{"formula": "the reactant complex of the gas-phase protolysis WHCp2I + HI → WCp2I2 + H2", "case": "singlet", "xc": "ωB97X-D3(BJ)", "entropy relative to the separated reactants at 298 K and 1 bar [J/(mol K)]": -138.5, "total Hirshfeld charge of the reactant 1 fragment [e]": 0.04}
{"formula": "the product complex of the gas-phase ligand exchange Ir(acac)(cod) + AlI3 → Ir(cod)I + Al(acac)I2", "case": "singlet; acac: acetylacetonate, cod: 1,5-cyclooctadiene", "xc": "ωB97X-D3(BJ)", "entropy relative to the separated reactants at 298 K and 1 bar [J/(mol K)]": -197.4, "Ir···Al separation in the additional bonding contact between the reactants [angstrom]": 2.49, "MBO of the extra Ir–Al bond between the two reactants": 0.64, "Ir···I separation in the additional bonding contact between the reactants [angstrom]": 2.62, "MBO of the extra Ir–I bond between the two reactants": 0.71, "total Hirshfeld charge of the reactant 1 fragment [e]": 0.15}
{"formula": "exit-channel complex of the protolysis ZrH2Cl2(g) + H2(g) → ZrH3Cl(g) + HCl(g)", "case": "singlet", "xc": "ωB97X-D3(BJ)", "entropy relative to the separated reactants at 298 K and 1 bar [J/(mol K)]": -97.0, "total Hirshfeld charge of the reactant 1 fragment [e]": 0.02}
{"formula": "reactant complex (RC) of the protolysis ReCl5(g) + N2H4(g) → Re(NH2NH)Cl4(g) + HCl(g)", "case": "triplet", "xc": "ωB97X-D3(BJ) (ωB97X-V for some structures)", "entropy relative to the separated reactants at 298 K and 1 bar [J/(mol K)]": -151.2}
{"formula": "exit-channel complex of the protolysis WH2Cl4(g) + H2(g) → WH3Cl3(g) + HCl(g)", "case": "singlet", "xc": "ωB97X-D3(BJ) (ωB97X-V for some structures)", "entropy relative to the separated reactants at 298 K and 1 bar [J/(mol K)]": -70.4}
{"formula": "the reactant complex of the gas-phase ligand exchange PtHF5 + BH3 → PtH2F4 + BH2F", "case": "triplet", "xc": "ωB97X-D3(BJ)", "remark": "a species has a lower, rearranged form", "entropy relative to the separated reactants at 298 K and 1 bar [J/(mol K)]": -133.2}
{"formula": "product complex of the gas-phase ligand exchange Nb((CH3)3CN)(N(CH3)2)3 + BCl3 → Nb((CH3)3CN)(N(CH3)2)2Cl + BCl2N(CH3)2", "case": "singlet", "xc": "ωB97X-D3(BJ)", "entropy relative to the separated reactants at 298 K and 1 bar [J/(mol K)]": -222.1, "N···B separation in the additional bonding contact between the reactants [angstrom]": 1.58, "MBO of the extra N–B bond between the two reactants": 0.81, "total Hirshfeld charge of the reactant 1 fragment [e]": 0.48}
{"formula": "product complex of the vapor-phase ligand redistribution IrCl(CO)3 + Al(C2H5)3 → Ir(C2H5)(CO)3 + Al(C2H5)2Cl", "case": "singlet", "xc": "ωB97X-D3(BJ)", "entropy relative to the separated reactants at 298 K and 1 bar [J/(mol K)]": -196.8, "Ir···Al separation in the additional bonding contact between the reactants [angstrom]": 2.58, "MBO of the extra Ir–Al bond between the two reactants": 0.51, "total Hirshfeld charge of the reactant 1 fragment [e]": 0.17}
{"formula": "gas-phase adduct of RhH(CO)3 with N2H4 preceding oxidative addition to form RhH(NH2)2(CO)3", "case": "singlet", "xc": "ωB97X-D3(BJ)", "entropy relative to the separated reactants at 298 K and 1 bar [J/(mol K)]": -155.3, "total Hirshfeld charge of the reactant 1 fragment [e]": -0.19}
{"formula": "reactant complex (RC) of the protolysis ScCl2F(g) + HF(g) → ScClF2(g) + HCl(g)", "case": "singlet", "xc": "ωB97X-D3(BJ)", "entropy relative to the separated reactants at 298 K and 1 bar [J/(mol K)]": -123.8, "total Hirshfeld charge of the reactant 1 fragment [e]": -0.12}
{"formula": "reactant complex of the gas-phase addition W((CH3)3CN)2(N(CH3)2)2 + SiH2Cl2 → W(SiH2ClNC(CH3)3)((CH3)3CN)(N(CH3)2)2Cl", "case": "singlet", "xc": "ωB97X-D3(BJ)", "entropy relative to the separated reactants at 298 K and 1 bar [J/(mol K)]": -209.5, "N···Si separation in the additional bonding contact between the reactants [angstrom]": 2.02, "MBO of the extra N–Si bond between the two reactants": 0.60, "total Hirshfeld charge of the reactant 1 fragment [e]": 0.24}